Compound  Symmetry  Case  Theory  Specific surface energy [J m-2]
Fe₂GaB₂(114) surface  I4₁/amd  -  DFT-r2SCAN  1.98
Sc2AgZn  Fm-3m  (111) surface  DFT-r2SCAN  1.42
La₅Sc₃Ti₃O₁₈(1-10) surface  P-1  -  DFT-r2SCAN  1.25
V32N3  P2/m  (10-1) surface  DFT-r2SCAN  2.83